formula; space group; system; method; remark; result
AgC2N3; Pnma; -; DFT-r2SCAN; -; m_h* (harmonic average over directions) 1.217 m0
MgZnSe2 (magnesium zinc selenide); P3m1; +3% [0001] uniaxial strain; vdW-DF-C09; -; m_h* (harmonic average over directions) 0.386 m0
MnCo4Pt intermetallic; P2/m; +4.5% strain along [100], no Poisson relaxation; DFT-PBEsol; doubtful; energy relative to the unstrained structure 26.94 meV atom⁻¹
MgTi2C (magnesium titanium carbide); R-3m; -; revTPSS; doubtful: it includes the strain energy of another functional's geometry; ΔH_f -0.53 eV/atom